We ran GGA-PBEsol on NiBiIn4 (P4/mmm) and found that its elastic stiffness coefficient c33 is 108.4 GPa, its elastic stiffness coefficient c44 is 6.11 GPa, its Poisson's ratio (Hill) is 0.389, its longitudinal sound speed in the polycrystalline material is 3.104 km s⁻¹, its shear sound speed (polycrystalline) is 1.321 km s⁻¹ and its Debye temperature Θ_D from the average sound velocity is 152.4 K.